DFT results

We ran r²SCAN+SOC on the (100) surface of HfTaNb (I4mm) (6.7 Å film) and found that its density of states within about 0.2 eV of the Fermi energy is 1.246 states/eV per atom.
We ran LDA on the (001) facet of neptunium dodecaboride (Fm-3m) (11.1 Å thin film) and found that its density of states within about 0.2 eV of the Fermi energy is 0.631 states/eV per atom, its degree of spin polarisation around EF is 36.72 % and its maximum site-projected spin moment is 2.860 μB.
We ran HSE06 on the (100) surface of NiCu2Si (I-4m2) (3.6 Å film) (remark: doubtful) and found that its density of states within about 0.2 eV of the Fermi energy is 0.280 states/eV per atom.
We ran PBEsol on the (001) facet of ε1-copper germanide (Pmmn) (4.5 Å thin film) (remark: doubtful) and found that its density of states within about 0.2 eV of the Fermi energy is 0.349 states/eV per atom.